Simulation summary

r²SCAN run on CaSc6Se8 (Fm-3m) finished: electric field gradient Vzz at Ca = 0.00 ×10²¹ V/m², electric field gradient Vzz at Sc = -0.31 ×10²¹ V/m², asymmetry parameter of the electric field gradient at Sc = 0.06, magnitude of CQ(Sc) = 1.67 MHz, highest pure quadrupole resonance frequency of scandium = 0.358 MHz
r²SCAN run on YScMgAl (F-43m) finished: plasma energy = 3.14 eV, √⟨v_F²⟩ = 3.80 ×10⁵ m/s, bulk resistivity × electron mean free path = 19.6 ×10⁻¹⁶ Ω m²
r2SCAN+rVV10 run on Ba2ErNpS6 (P2_1/c) finished: electric field gradient Vzz at Ba = -3.83 ×10²¹ V/m², asymmetry parameter of the electric field gradient at Ba = 0.63, magnitude of CQ(Ba) = 21.9 MHz, highest pure quadrupole resonance frequency of barium = 11.6 MHz
r²SCAN run on NaLiAl4Si2O10(OH)2 (C2) finished: volume = 10 Å3/atom